DFT results

In experiments on Ga (Cmce), the cohesive energy is 277 kJ/mol (heat of sublimation). In experiments on Ga (complex, Cmce), the density is 5.91 g/cm³ (298 K). gamma-Ga was studied in DFT (PBE), where its density equals 6.02 g/cm³, its energy above competing phases equals 23 meV/atom, its cohesive energy equals 2.60 eV/atom and its states at Fermi level equals 0.374 per eV per atom.
tetragonal HgCuCaBaO₄ in P4mm, no. 99 was studied in r2SCAN meta-GGA, where its density equals 6.23 g/cm³, its energy above competing phases equals 77 meV/atom and its cohesive energy equals 4.30 eV/atom.
Within DFT (PBE), Ba4NiCoN4 in P4/mmm is found to have a density of 5.56 g/cm³, a cohesive energy of 4.26 eV/atom and a states at Fermi level of 0.30 per eV per atom.
Tl2MnSnTe4 in I-42m was studied in r2SCAN meta-GGA, where its density equals 6.80 g/cm³, its energy above competing phases equals -9 meV/atom and its cohesive energy equals 2.87 eV/atom.
K3VO4 in I-42m was studied in r2SCAN meta-GGA, where its density equals 2.61 g/cm³, its energy above competing phases equals 57 meV/atom and its cohesive energy equals 4.64 eV/atom.
cubic Cr₄MnCdSe₈ in F-43m, no. 216 was studied in r2SCAN meta-GGA, where its density equals 5.40 g/cm³, its energy above competing phases equals 2 meV/atom and its cohesive energy equals 3.62 eV/atom.
CePd4Al4 in P4/nmm was studied in r2SCAN meta-GGA, where its density equals 7.29 g/cm³, its energy above competing phases equals 2 meV/atom, its cohesive energy equals 4.75 eV/atom and its states at Fermi level equals 0.52 per eV per atom.
Within r2SCAN meta-GGA, orthorhombic CuTlS in Pnma, no. 62 is found to have a density of 6.94 g/cm³, an energy above competing phases of 27 meV/atom and a cohesive energy of 3.31 eV/atom.
hexagonal Ta₃HgS₆ in P6₃22, no. 182 (spin-paired calculation) was studied in r2SCAN meta-GGA, where its density equals 5.93 g/cm³, its cohesive energy equals 5.24 eV/atom and its states at Fermi level equals 0.70 per eV per atom.
Within r²SCAN+U+rVV10, cubic NiKCl₃ in Pm-3m, no. 221 is found to have a density of 3.07 g/cm³.
Within r2SCAN meta-GGA, monoclinic ScEu₂SbO₆ in C2/m, no. 12 is found to have a density of 7.24 g/cm³ and a cohesive energy of 5.71 eV/atom.
Within r2SCAN meta-GGA, TaNi3 in Pm-3m is found to have a density of 12.21 g/cm³, an energy above competing phases of 176 meV/atom, a cohesive energy of 5.64 eV/atom and a states at Fermi level of 1.69 per eV per atom.
orthorhombic PbZnNaK in Pmmn, no. 59 was studied in r²SCAN+rVV10, where its density equals 4.47 g/cm³, its energy above competing phases equals 71 meV/atom, its cohesive energy equals 1.86 eV/atom and its states at Fermi level equals 0.00 per eV per atom.
Within r2SCAN meta-GGA, cubic PbPd₂Gd in Fm-3m, no. 225 is found to have a density of 11.77 g/cm³, an energy above competing phases of 26 meV/atom, a cohesive energy of 4.46 eV/atom and a states at Fermi level of 0.52 per eV per atom.
FeCoPt2 in P4/mmm was studied in r2SCAN meta-GGA, where its density equals 15.38 g/cm³, its energy above competing phases equals 54 meV/atom, its cohesive energy equals 5.43 eV/atom and its states at Fermi level equals 0.65 per eV per atom.
Within r2SCAN meta-GGA, half-Heusler NiMgSb is found to have a density of 6.19 g/cm³, a cohesive energy of 3.41 eV/atom and a states at Fermi level of 0.48 per eV per atom.